Calculations on a W dopant on a Hf site (W_Hf) in HfZrO4 (HZO) (Pc) (net magnetization 1 μB (q = -3), 0 μB (q = -4)) with HISS (remark: this method missed its lab check) yield a transition level above valence band (-3/-4) of 6.22 eV and a transition level below conduction band (-3/-4) of 0.28 eV.
Calculations on Ta_i in amorphous W2N (initially placed in the largest voids and relaxed, averaged over sites) with PBEsol on r²SCAN geometries (remark: the same calculation in r2SCAN missed its lab check; a learned potential made the glass; the glass settled further at some sites; a lower path may be missing; some hops end in hardly any well; other atoms move most in some hops; single hops understate the barrier to diffusion) yield a barrier of the easiest single hop of 1.77 eV and a solution energy at the easiest hop's saddle (against bulk Ta) of 1.06 eV.